First-principles data

Crystal; Space group; Theory; Bulk modulus [GPa]
WMoB2; Pmc21; r2SCAN; 340
Sc2Ti11Mo8Pt3B24; Pmmm; r2SCAN; 251